compound & symmetry & system & theory & remark & result \\
\hline
Y$_6$PdCu$_5$ & Cmmm & - & HISS & - & calculated band gap 0.00 eV \\
(100)-oriented YZrBi surface & P4/nmm & 6.5 Å film & r²SCAN & - & work function 3.68 eV \\
LaIrRhSnP & P4/nmm & point defect $\mathrm{V_{La}}$[0], 30-atom cell & vdW-DF-cx & - & density of states within about 0.4 eV of the Fermi level 0.520 states/eV per atom \\
Cd4Hg3ZnS8 & Pm & - & GGA-PBEsol & - & formation energy -0.49 eV per atom \\
Mg$_2$Sc$_6$CO & Fm$\bar{3}$m & - & r²SCAN & - & lattice constant a 9.098 Å \\
TiSn3S6Se2 & P3m1 & neutral Se vacancy (site 1 of 2), 36-atom cell & r2SCAN+D3(BJ) & - & mean outward shift of the defect site's first shell of neighbours -0.005 Å; largest shift of a host atom 0.611 Å \\
YLuAu$_6$ & Pmm2 & - & optPBE-vdW & - & density of states within about 0.4 eV of the Fermi level 0.364 states/eV per atom; energy of mixing from YAu3 and LuAu3 in the Pmmn structure 1.124 meV/atom \\
RbICl & Cmcm & - & HSE & doubtful: the cell and its end members may not have kept one structure & energy of mixing from RbCl2 and RbI2 in the I4/mmm structure -24.86 meV/atom \\